Crystal; Case; Theory; Remark; Log10 of the rate constant of the reaction from the adsorbed state in s⁻¹ (250 °C)
amorphous HfO2 with 6.7 OH per nm²; "reaction O-[C4H12NSi]* + HfCl4 → O-HfCl3* + [C4H12NSi]Cl at a full inhibitor layer of bis(dimethylamino)dimethylsilane (bound by SiMe2(NMe2)2 + H* → SiC4H12N* + C2H7N; 1.7 per nm²), 1.19 nm² cell, gas at 10 Pa"; transition-state theory on HSE06-D3(BJ)//r²SCAN+rVV10; "not checked against measurements; an unconfirmed saddle; one patch of a glass that a learned potential made; with estimated vibrations"; -18.7
OH-terminated amorphous SiO2 (4.1 OH nm⁻²); "reaction [CHO2]* + HfCl4 → Cl* + [CHO2]HfCl3 at a full inhibitor layer of HCOOH (bound by HCOOH + OH* → CHO2* + H2O; 4.1 per nm²), less one molecule per cell,, 1.45 nm² surface unit cell, gas-phase pressure of 10 Pa"; transition-state theory on HSE06-D3(BJ)//r²SCAN+rVV10; "not checked against measurements; an unconfirmed saddle; one patch of a glass that a learned potential made; the slab has a lower form; with estimated vibrations"; 5.3
amorphous Si3N4 with 4.3×10¹⁴ cm⁻² NH2 and 4.3×10¹⁴ cm⁻² NH; "reaction [C2H3O2]* + HfCp(NMe2)3 → NMe2* + [C2H3O2]Hf(C5H5)(NMe2)2 (HfCp(NMe2)3 = (cyclopentadienyl)tris(dimethylamido)hafnium) at a full inhibitor layer of acetic acid (bound by AcOH + NH2* → C2H3O2* + NH3; 4.3 per nm²), 1.16 nm² surface unit cell, gas-phase pressure of 10 Pa"; transition-state theory on HSE06-D3(BJ)//r²SCAN+rVV10; "not checked against measurements; a higher saddle may lie on the way; its edge-sharing tetrahedra may be unusually reactive; one patch of a glass that a learned potential made; the slab has a lower form; with estimated vibrations"; -22.2